DFT results

When the (110) surface plane of Zn2CdRb2O4 (space group C2/m) (9.8-Å-thick slab) is calculated with hybrid DFT (HSE06) (remark: doubtful: the cells may differ in a second way, such as a distortion that only some of them made, so their differences needn't come from the stated change), the mean NN distance is 2.122 Å. When the (110) surface plane of CuAg4 (space group Pmmm) (6.8-Å-thick slab) is calculated with DFT (r2SCAN), the mean NN distance is 2.750 Å, the z_max − z_min of the slab's atomic positions is 4.678 Å and the shortest interatomic distance is 2.613 Å. When the (100) surface plane of Ga2MoTa2 (space group P4/mbm) (6.7-Å-thick slab) is calculated with DFT (r2SCAN), the mean NN distance is 2.596 Å, the z_max − z_min of the slab's atomic positions is 5.702 Å and the shortest interatomic distance is 2.576 Å. We ran DFT (PBEsol) on a (100) film of Pt5Ag6 (about 9 Å thick ({211} on the underlying cubic axes), with Pd for the outermost Pt) and found that its mean NN distance is 2.732 Å, its thickness d from the bottommost to the topmost atom is 8.004 Å and its substituent–host nearest-neighbor distance in the film is 2.716 Å.